Computed values

| compound | symmetry | system | theory | remark | result |
|---|---|---|---|---|---|
| Co2 Ni2 Pd1 | No. 166 | under an applied pressure of 5 GPa | r2SCAN meta-GGA | - | DOS near EF (about ±0.2 eV) 1.065 states/eV per atom; near-EF spin polarization -73.87 %; maximum site-projected spin moment 1.987 μ_B |
| Li2ZnMnO4 | P-6m2 | - | DFT (PBE) | - | DOS near EF (about ±0.2 eV) 0.493 states/eV per atom; near-EF spin polarization 99.62 %; maximum site-projected spin moment 2.908 μ_B |
| Au7 Ta1 | No. 229 | - | r2SCAN meta-GGA | - | DOS near EF (about ±0.2 eV) 1.343 states/eV per atom |
| NaCl-type InAs | - | uniaxial strain ε = +0.8% along [110] | WC | - | DOS near EF (about ±0.2 eV) 0.565 states/eV per atom; mean Fermi velocity ⟨vF⟩ 8.441 10⁵ m/s |
| ordered VAl₀.₅Ga₀.₅O₃ | No. 146 | - | DFT (PBEsol) | - | DOS near EF (about ±0.2 eV) 0.561 states/eV per atom; near-EF spin polarization 99.94 %; maximum site-projected spin moment 1.806 μ_B |
| Cr2 N5 Ti2 Zr1 | No. 160 | uniaxial strain ε = +3% along [0001] | DFT (PBE) | doubtful | DOS near EF (about ±0.2 eV) 0.352 states/eV per atom; maximum site-projected spin moment 2.408 μ_B; E_strain 7.952 meV per atom |
| SrMn2O3 | Cmmm | - | LDA+U | - | DOS near EF (about ±0.2 eV) 0.290 states/eV per atom; near-EF spin polarization -19.71 %; maximum site-projected spin moment 4.137 μ_B |
| B6 La1 | No. 221 | - | DFT (PBEsol) | - | DOS near EF (about ±0.2 eV) 0.129 states/eV per atom |
| Pt3 Sn2 Zn3 | No. 25 | - | DFT (PBEsol) | - | DOS near EF (about ±0.2 eV) 0.362 states/eV per atom |
| RhCu3 | R-3m | - | r2SCAN meta-GGA | - | DOS near EF (about ±0.2 eV) 0.678 states/eV per atom; mean Fermi velocity ⟨vF⟩ 4.330 10⁵ m/s |
| C1 Ge1 Si2 | No. 115 | - | DFT-LDA | - | DOS near EF (about ±0.2 eV) 0.222 states/eV per atom; mean Fermi velocity ⟨vF⟩ 5.223 10⁵ m/s; C11 135.4 GPa; C12 137.4 GPa; C13 98.01 GPa; C33 229.7 GPa |
| Al6 Ir2 Pt1 | No. 47 | - | DFT (PBEsol) | - | DOS near EF (about ±0.2 eV) 0.396 states/eV per atom |
| ordered HfGeSe₀.₅S₀.₅ | No. 99 | - | rSCAN | doubtful | DOS near EF (about ±0.2 eV) 0.102 states/eV per atom |
| Hg1 Pb1 S1 Te1 | No. 123 | under an applied pressure of 1.5 GPa | DFT (PBE) | doubtful: the average over energy may be far from the value at the Fermi level itself, and can even change the other way | DOS near EF (about ±0.2 eV) 0.354 states/eV per atom |
| In3AgSn | Cm | - | DFT (PBE) | - | DOS near EF (about ±0.2 eV) 0.411 states/eV per atom |
| Ag3Sb | Pmmn | - | r2SCAN meta-GGA | - | DOS near EF (about ±0.2 eV) 0.179 states/eV per atom |
| Bi3 Ga5 P2 | No. 44 | -4.5% biaxial strain parallel to (100) | DFT-LDA | doubtful | DOS near EF (about ±0.2 eV) 0.098 states/eV per atom |
| Ge1 Mo1 Si5 W2 | No. 8 | +3% biaxial strain parallel to (001) | DFT-LDA | - | DOS near EF (about ±0.2 eV) 0.144 states/eV per atom |
| Ge1 Se2 | No. 164 | - | DFT (PBE) | - | DOS near EF (about ±0.2 eV) 0.283 states/eV per atom; mean Fermi velocity ⟨vF⟩ 3.316 10⁵ m/s |
| Fe3 Pd1 | No. 166 | - | WC | - | DOS near EF (about ±0.2 eV) 0.772 states/eV per atom; mean Fermi velocity ⟨vF⟩ 3.724 10⁵ m/s; near-EF spin polarization -49.45 %; maximum site-projected spin moment 2.648 μ_B |
| Mo1 S4 V1 | No. 187 | - | rev-vdW-DF2 | - | DOS near EF (about ±0.2 eV) 0.331 states/eV per atom; near-EF spin polarization -34.23 %; maximum site-projected spin moment 0.678 μ_B |
| Ag1 Cu2 Sn1 | No. 31 | - | DFT-LDA | - | DOS near EF (about ±0.2 eV) 0.288 states/eV per atom |
| Ni1 Sb1 Te4 | No. 10 | +1.6% biaxial strain parallel to (010) | PBE+D3(BJ) | - | DOS near EF (about ±0.2 eV) 0.593 states/eV per atom; E_strain 4.156 meV per atom; ⟨σ∥⟩ (tension positive) 1.536 GPa |
| CsTlF3 | Pm-3m | - | DFT (PBE) | - | DOS near EF (about ±0.2 eV) 0.197 states/eV per atom; Voigt–Reuss–Hill shear modulus 15.66 GPa; E_Hill 41.76 GPa; C11 71.67 GPa; C12 26.77 GPa; C44 12.27 GPa |